First-principles data

Within PET-OMat-S (machine-learned potential), Br at the S position (Br_S) in ordered TiSe0.5S0.5 (Pmm2) (under +1.2% of biaxial strain in the (010) plane ({11-20} on the underlying hexagonal axes), 1 in 8) is found to have a substitution energy of 2.27 eV.
Within PBE, Fe at the Ga position (Fe_Ga) in Ga2AlAs3 (Imm2) (1 in 10) (remark: doubtful: it includes the strain energy of another functional's geometry) is found to have a substitution energy of 1.95 eV.
Within LDA, Pb substituting for In in InGa3Se2S2 (P3m1) (1 in 4) (remark: doubtful: it includes the strain energy of another functional's geometry) is found to have a substitution energy of 1.66 eV.
Ti at the Zr position (Ti_Zr) in ZrNi4Zn (F-43m) (1 in 4) was studied in PBEsol, where its substitution energy equals 0.67 eV.
Bi at the Pt position (Bi_Pt) in PtTe (R-3m) (1 in 14) was studied in PET-OMat-S (machine-learned potential), where its substitution energy equals 1.32 eV.
Cd substituting for In (next to 1 Ga, 2 S and 1 Se) in In2Ga2S3Se (Pm) (1 in 8) was studied in PBEsol (remark: doubtful: it includes the strain energy of another functional's geometry), where its substitution energy equals 2.07 eV.
P substituting for Ge (7-fold site) in TaBGe2 (P3m1) (1 in 18) was studied in LAK (remark: doubtful: it includes the strain energy of another functional's geometry), where its substitution energy equals -0.02 eV.
Sb at the S position (Sb_S) (site 3 of 3) in TiMoS3Se (P3m1) (1 in 12) was studied in PET-OMAD-S (machine-learned potential) (remark: doubtful: it includes the strain energy of another functional's geometry), where its substitution energy equals 2.02 eV.
Within PBE, Si at the In position (Si_In) in corundum-type diindium trioxide (1 in 12) (remark: doubtful: it includes the strain energy of another functional's geometry) is found to have a substitution energy of -1.35 eV.
Se at the N position (Se_N) in Ga4P3N (P-43m) (1 in 4) was studied in PBE, where its substitution energy equals -1.40 eV.
S substituting for Te in Hf3Se4Te2 (P-3m1) (1 in 8) was studied in PET-OMat-S (machine-learned potential) (remark: doubtful: it includes the strain energy of another functional's geometry), where its substitution energy equals -1.24 eV.
S at the N position (S_N) (next to 3 Al and 3 Sc) in ScInAlN3 (P3m1) (1 in 12) was studied in SevenNet-0 (machine-learned potential), where its substitution energy equals 0.92 eV.
Ga at the Ge position (Ga_Ge) in pyrochlore yttrium digermanate (1 in 8) was studied in PET-OMat-S+D3(BJ) (machine-learned potential), where its substitution energy equals 0.97 eV.
Ge at the Si position (Ge_Si) (site 1 of 2) in sodium monosilicide (C2/c) (1 in 16) was studied in PBE (remark: doubtful: it includes the strain energy of another functional's geometry), where its substitution energy equals -0.21 eV.
Ge substituting for Al in GaAlN2 (Pmc21) (1 in 8) was studied in PBEsol (remark: doubtful: it includes the strain energy of another functional's geometry), where its substitution energy equals 4.10 eV.
Si at the Al position (Si_Al) (site 1 of 3) in Ga2Al3As4Sb (R3m) (1 in 12) was studied in PBEsol (remark: doubtful), where its substitution energy equals 1.56 eV.